First-principles data

Task: estimate the r²SCAN on HSE06 geometries result for the point defect Rh_i in 4H-SiC (P6_3mc) (4H polytype, charge +1, spin 1, about C3v symmetry, nucleus: Si with 4 C at 1.85 to 1.88 Å, 4.0 Å from the atom with the most spin, mean of 3 alike) (remark: the ground state is unsure).
Answer: Voronoi spin population of the atom 0.033 electrons

Q: What does DD-PBE0 on HSE06 geometries give for S on O's site next to W on Hf's site in monoclinic HfO2 (P21/c) (charge +1, spin 1/2, on the O site with 4 Hf at a mean 2.20 Å, about C1 symmetry, nucleus: W with 6 O at 1.86 to 2.37 Å and 1 S at 2.27 Å, part of the defect and with the most spin)?
A: The Voronoi spin population of the atom is 0.735 electrons.

Q: What does DD-PBE0 on HSE06 geometries give for the Ga_Hf-H_i associate in ZrHfO4 (Pc) (polar orthorhombic phase, Hf and Zr in alternate (001) planes, charge +1, spin 1/2, about C1 symmetry, nucleus: Hf with 7 O at 2.09 to 2.29 Å, 3.49 Å from the atom with the most spin) (remark: a lower, rearranged state exists)?
A: The Voronoi spin population of the atom is -0.004 electrons.

Q: What does DD-PBE0 on HSE06 geometries give for the Au_Si-Fe_i associate in diamond cubic Si (Fd-3m) (charge -1, spin 2, about Cs symmetry, nucleus: Si with 3 Si at 2.33 to 2.34 Å, 1 Au at 2.41 Å and 1 Fe at 2.88 Å, 2.88 Å from the atom with the most spin) (remark: the ground state is unsure)?
A: The Voronoi spin population of the atom is 0.062 electrons.

Task: estimate the PBEsol on HSE06 geometries result for the point defect W_Zr in monoclinic ZrO2 (charge 0, spin 1, about C1 symmetry, nucleus: Zr with 7 O at 2.06 to 2.26 Å, 3.45 Å from the atom with the most spin).
Answer: Voronoi spin population of the atom 0.013 electrons